Simulation summary

Crystal & Space group & Functional & Remark & E_mix (ref. WO3 and WS3, both Pm-3m) [meV atom⁻¹] \\
\hline
WSO2 & P4/mmm & revTPSS & doubtful: it includes the strain energy of another functional's geometry & 12.74 \\
W2S5O & #139 & PET-OMAD-S (machine-learned potential) & doubtful: the cell and its end members may not have kept one structure & 16.26 \\
W2S3O3 & Fmmm & revTPSS & doubtful: it includes the strain energy of another functional's geometry & 64.91 \\